DFT results

Cu2MoSe4 (P-42m) by r²SCAN+rVV10 => volume 23.7 Å³ per atom
Nb7Sn (Im-3m) by DFT (PBE) => volume 18.5 Å³ per atom